First-principles data

| Crystal | Space group | System | Theory | Remark | E_vac − E_CBM [eV] | experimental value |
|---|---|---|---|---|---|---|
| R8 Ge | R-3 | (11-20) surface, 7.5 Å film, hydrogen-capped | r2SCAN | - | 3.6 | - |
| Si5C | I-4m2 | (1 0 0)-oriented surface, H-terminated 5.4 Å slab | r2SCAN | - | 3.8 | - |
| stishovite (SiO2) | P42/mnm | (1 1 0)-oriented surface, d_slab = 9.0 Å | HSE06@PBE | - | 3.6 | SiO2 (amorphous): electron affinity 0.9 eV (298 K) |
| Bi2O2S | I4/mmm | (100) surface, 3.8 Å film | PBE+D3 | - | 3.6 | - |
| ScAlN2 | Pna21 | (010) surface, 13.7 Å film | HSE06 | - | 1.6 | - |
| BaSnS2 | P21/c | (0 1 0)-oriented surface, d_slab = 18.1 Å | HSE06@PBE | - | 1.8 | - |
| InGaPAs | P3m1 | (11-20) surface, 4.1 Å film | r2SCAN+D3(BJ) | - | 3.6 | - |
| β-Si3N4 | P63/m | (0001) surface, 7.3 Å film | PBE0@PBE | - | 3.0 | Si3N4 (amorphous): electron affinity 2 eV |
| alpha-quartz GeO2 | P3221 | (0001)-oriented surface, d_slab = 9.5 Å | TPSS | - | 4.4 | - |
| Mg2Zn2S3Se | P3m1 | (11-20) surface, 3.9 Å film | optB88-vdW | - | 3.0 | - |
| InAlS3 | Cm | two-dimensional crystal, 1 monolayer | PBE+D3 | doubtful | 5.1 | - |
| As4Te3Se3 | - | two-dimensional crystal | RPBE+D3 | doubtful | 3.5 | - |